V_O near the a-HfO2/a-Al2O3 interface, distance to interface 1 = 3.0 Å, in a-HfO2, Hf coordination number 3
functional: TASK
remark: one site in one model; a metastable level in HSE06; the same calculation in HSE06 missed its lab check
ε(+1/0) − E_VBM, a-HfO2: 3.45 eV